Simulation summary

Task: estimate the ωB97M-V//r2SCAN+rVV10 result for the etch step (*Ge)(*Si)(*SiH)SiF + HF(g) + H2O(g) → (*Ge)(*SiH)SiF2 + *SiH + H2O(g) (HF breaking the Si-Si back bond, with H2O as the proton's relay; Ge in place of one of the site's Si neighbours) on Si(100)-(2×1):H with one H on each dimer atom (periodic surface cell, 1.18 nm² in area) (remark: r2SCAN+rVV10 missed its lab check on barriers; a higher saddle may lie on the way; the saddle covers only a later part of the step; the saddle covers only part of the step).
Answer: reverse reaction barrier with the products still adsorbed 1.85 eV